DFT results

## the reaction CH2C(CH2)NH2* → CH2C(CH2)NH* + H* on Al-terminated θ-CuAl2(001)
harmonic transition-state theory on r2SCAN+rVV10//rev-vdW-DF2 results
remark: the same calculation in rev-vdW-DF2 missed its lab check on barriers; the surface itself rearranges
log10 of the backward rate constant in s⁻¹ (300 °C, per site at unit coverages): -2.1

## reaction of [GeF2(OH)4]²⁻ with HF in water to give [GeF3(OH)3]²⁻ and H2O
ωB97M-V/SMD//B3LYP-D4 with 12 explicit outer waters plus a DLPNO-CCSD(T) correction found without them results
remark: not checked against measurements, and ωB97M-V/SMD's mean absolute error on binding constants is 1.8 log units
log10 of the equilibrium constant at 25 °C: 6.6

## amorphous In-Ga-Zn-O (In:Ga:Zn = 2:1:2), Zn atom (bonded to 4 O; 3.02 Å from the defect) at an O vacancy holding two H (charge 0; as two H on metals; the missing O was bonded to 2 In and 2 Zn; nearest metals In at 2.2 Å, In at 2.2 Å, Zn at 2.6 Å, Zn at 3.1 Å and In at 3.7 Å)
HSE06 on r2SCAN geometries results
remark: such values missed their lab check; a learned potential made the glass
quadrupole coupling C_Q of ⁶⁷Zn: -23.5 MHz

## splitting of Zn(OH)(H2O)2-OSn(OH)3 at the Zn-O linkage by aqueous H3PO4 etchant (cluster model for IGZO, ITO and other In, Ga, Zn or Sn oxides), 3 additional explicit water molecules, 1 M etchant, pathway in which the metal first binds the incoming group
PBE0-D3(BJ)/SMD//B3LYP-D4 results
remark: this method missed its lab check; the metal has fewer neighbors than in many solids, so may react far more easily than its film; the metal may hold too few waters; ωB97M-V's barriers on metals are below measured ones; forms with a further bridge, which can be much lower, were left out
Gibbs energy barrier at 25 °C (largest rise from the reactants or any minimum reached first): 14.9 kJ/mol
log10 of the Eyring rate per bond in s⁻¹ (25 °C, 1 mol/L of etchant): 10.2

## InGaZnO4 in the amorphous state, Zn atom (bonded to 4 O; 2.42 Å from the defect) at interstitial H (charge +1; as a hydroxyl; nearest metals Zn at 2.4 Å, Ga at 2.5 Å, In at 2.8 Å, In at 2.9 Å and Zn at 2.9 Å)
HSE06 on r2SCAN geometries results
remark: such values missed their lab check; a learned potential made the glass; includes a lasting rearrangement of the glass
quadrupole coupling C_Q of ⁶⁷Zn: 19.1 MHz

## solid Os(C5H5)2, molecular crystal, space group Pnma, 4 formula units per primitive cell, hypothetical packing copied from the Ru analogue
r2SCAN+rVV10//rev-vdW-DF2 results
remark: the same calculation in rev-vdW-DF2 missed its lab check on differences between like compounds; melting and decomposition are ignored
log10 of the vapor pressure in Pa (25 °C): -2.0
log10 of the vapor pressure in Pa (50 °C): -0.7
log10 of the vapor pressure in Pa (100 °C): 1.3
log10 of the vapor pressure in Pa (150 °C): 2.8
sublimation temperature at a vapor pressure of 1 Torr: 398 K

## AlMe3 adsorbed on bare θ-TaN(0001), ending in Ta, coverage 1.12 per nm², intact
rev-vdW-DF2 results
remark: the surface is metastable, as it has a lower form; at best metastable, as a reacted form is lower in r2SCAN+rVV10
shortest bond from adsorbate Al to surface Ta: 2.77 Å

## NH2- and H-passivated Si(100)-2×1 (one of each per dimer, NH2 lining one side of the row and H the other), C atom (in C5H8O2; bonded to 2 C and O) of reacted acetylacetone (enol) (inserted into a surface Si-Si bond), areal coverage of 0.85 per square nanometer
r2SCAN ΔSCF on r2SCAN+rVV10 geometries results
remark: other products may be lower
core-level C 1s binding energy (from the vacuum level of the adsorbate-free surface, calibrated to one measured line): 290.32 eV

## elementary step O3* → O2* + O* on O-covered Ir(111) with 9.7 preadsorbed O atoms per nm², in-plane cell area 1.03 nm²
RPBE//rev-vdW-DF2 results
remark: the layer rearranges into a higher form than its reference, and a lower one may exist; the search may have missed a lower arrangement of the layer; the barrier may be too low, as DFT didn't follow the whole path
reverse activation barrier from the separately adsorbed products: 0.83 eV
energy of the transition state relative to the gas-phase reactant: -0.57 eV

## gaseous MnBr(CO), name: bromo(carbonyl)manganese
B2GP-PLYP-D3(BJ)//ωB97X-D3(BJ) results
remark: not checked against measurements; spin-contaminated
vertical ionization energy: 7.30 eV
adiabatic ionization energy: 6.79 eV
vertical electron affinity: 1.05 eV

## hydrogen interstitial in the subsurface region of Ru(0001), 1.7 H atoms/nm², lowest-energy site 2.15–4.3 Å below the surface
RPBE on rescaled rev-vdW-DF2 geometries results
remark: the same calculation in rev-vdW-DF2 missed its lab check on pure metals
absorption energy (H taken from gaseous ½ H2, negative if exothermic): 0.49 eV
energy relative to H on the surface: 0.95 eV

## layered hexagonal (held flat) Al0.75Sc0.25N with Si on 12.5% of the cation sites and compensating vacancies on 4.17% of the cation sites, stress-free, one quasi-random Al28Sc12Si6N48 cell
HSE06 on r2SCAN+rVV10 geometries results
remark: this method missed its lab check
calculated band gap (counting any defect levels): 3.37 eV